Calculated properties

Task: estimate the r²SCAN+rVV10 result for an unsupported (101) nanosheet comprising 8 cationic layers of orthorhombic Pca21-HfO2 (polar axis c, 1×2 cell, with 1 × (OH⁻ added on the positive face and H⁺ added on the negative face) per 73 Å² cell) (remark: not checked against measurements; includes the effect of the field from its faces' net charge; the bare film is only metastable).
Answer: H2O uptake energy of the bare film, normalised to the number of charge pairs placed on its faces (negative if favourable) -4.085 eV

Q: What does PBEsol on r²SCAN+rVV10 geometries give for a free-standing (011) film of 8 cation layers cut from polar orthorhombic (Pca21) Hf0.5Zr0.5O2 (polar axis c, Hf and Zr in alternate planes, with 1 × (F⁻ added on the positive face and H⁺ added on the negative face) per 37 Å² cell) (remark: not checked against measurements; the bare film is only metastable)?
A: The HF uptake energy of the bare film, normalised to the number of charge pairs placed on its faces (negative if favourable) is -3.206 eV.

Q: What does LDA on r²SCAN+rVV10 geometries give for a free-standing (010) slab of antipolar orthorhombic (Pbca) ZrO2 with 6 cation layers (indexed on a 10.1 × 5.3 × 5.1 Å cell, with 2 × (O replaced by 2 F) on each face per 51 Å² cell) (remark: not checked against measurements; the bare film is only metastable)?
A: The reaction energy relative to the bare film per O replaced by 2 F, consuming HF and releasing H2O (negative if favorable) is -2.889 eV.